Computed values

compound, system, functional, remark, result
one N atom replacing one O atom in amorphous In-Ga-Zn oxide (In:Ga:Zn atomic ratio 2:3:1), "O site with Ga–O = 1.98 Å and In–O = 2.14, 2.20, 2.28 Å before defect formation, E_F = E_CBM, chemical potentials from ½N₂ and ½O₂", DD-PBE0, "a learned potential made the glass; not checked against measurements, and a related check on crystals missed; a single hole may be bound too weakly; one site in one model", charged-state formation energy (q = 0) 5.06 eV
the gas-phase dissociation GaHBr → GaBr + H, -, B2GP-PLYP-D3(BJ)//ωB97X-D3(BJ), not checked against measurements, bond dissociation energy (BDE) at 0 K 0.92 eV
a-InGaZnO (In:Ga:Zn = 5:1:6), "O atom (bonded to 2 In and 2 Zn; 2.65 Å from the defect) at an O vacancy holding one H (charge -1; as H on metal; the missing O was bonded to 1 In and 3 Zn; nearest metals Zn at 1.6 Å, Zn at 1.8 Å, In at 2.0 Å, Zn at 2.2 Å and Zn at 3.1 Å)", HSE06 on r2SCAN geometries, "such values missed their lab check; a learned potential made the glass; it may ionize in a larger cell; metals trap two of the electrons, and in HSE06 such forms are almost never as stable as charge +1", ¹⁷O C_Q 2.09 MHz
"cleavage of hydrogen from surface-bound CH₂NH₂, with CHNH₂ and H both staying adsorbed, on C54-TiSi₂(111) terminated by silicon", -, rev-vdW-DF2, not checked against measurements, reaction energy for separately adsorbed reactants and products 0.27 eV
gas-phase reaction SiH3(OAc) → SiH3 + OAc, -, PBE0-D3(BJ), -, "r_min(Si–O), leaving ligand, reactant 1.694 Å; max. Si-O bond length, leaving ligand in reactant 2.761 Å; total WMBO to the leaving ligand 0.74; relaxed force constant of the cleaved bond, before cleavage 350 N/m; QTAIM charge of the leaving ligand in the reactant -0.84 e; electronic dissociation energy with fragments kept at their geometries in the reactant 479 kJ mol⁻¹"
amorphous InGaZnO4 with 6.9 OH per nm², "Ga atom (in C2H6GaO; bonded to C and O, and to 2 O of the surface) of the adsorbed product of the step O-GaEt2* + H2O → O-GaEt(OH)* + C2H6 (earlier: GaEt3 binds at O-H and loses Et as C2H6), coverage 0.86 per nm²", r2SCAN ΔSCF on r2SCAN+rVV10 geometries, "its lab check passed, but had no case like this; one small patch, and a learned potential made the glass; the surface is metastable, as it has a lower form; its calibration, in a metal, may not carry over; the product may have lower forms", Ga 2p3/2 XPS peak position on a binding-energy scale zeroed at the adsorbate-free surface's vacuum level and calibrated with one measured line 1122.32 eV
bare anatase TiO2(101), "recoil ejection of O from the surface, O atom 0.64 Å below the topmost atom, with 3 O-Ti bonds to the surface, recoil along the outward surface normal, 1.16 nm² cell, 0 K", PBEsol on r2SCAN geometries, not checked against measurements, ΔE for removal of neutral O to infinity (all atoms frozen) 9.16 eV
gas-phase dissociative electron attachment e⁻ + MoO2Et → MoO2 + C2H5⁻, -, B2GP-PLYP-D3(BJ)//ωB97X-D3(BJ), not checked against measurements, thermodynamic threshold energy at 0 K 3.47 eV
Re(0001) with 1.0 Br/nm² on the terrace, "etch step *ReBr2 + *Br → ReBr3(g) (the Re is an adatom, and takes Br from the terrace), cell area 1.05 nm²", RPBE//r2SCAN+rVV10, not checked against measurements; the initial surface has a lower form; the open-shell product is less sure, energy change of reaction through to fully separated products 4.67 eV
surface reaction MoO₂I₂* + Al* ⟶ MoO₂I* + AlI* on the Mo(110) slab, -, rev-vdW-DF2, this method missed its lab check, barrier height from the separately adsorbed reactants 0.72 eV
Pca2_1 ZrO₂ (011) slab in vacuum (8 cation layers), "polar axis: c, biaxial strain: +3%, adsorbates per 40 Å² cell: 1 OH⁻ (positive face) + 1 H⁺ (negative face)", one-shot HSE06 on r2SCAN+rVV10 orbitals and geometries, not checked against measurements; sensitive to the arrangement of H; the k-mesh can miss a band edge, ionisation potential at the positive polar surface 7.75 eV; E_vac − E_VBM at the negative polar surface 6.06 eV; electron affinity χ of the positively poled surface 3.08 eV; EA (negative polar face) 1.40 eV; calculated electronic band gap (counting any surface states) 4.7 eV
gas-phase dissociative electron attachment e⁻ + SiMe2(NH2)2 → SiMe2(NH2)⁻ + NH2, -, r2SCAN-D4//ωB97X-D3(BJ), not checked against measurements, thermodynamic threshold energy at 0 K 3.80 eV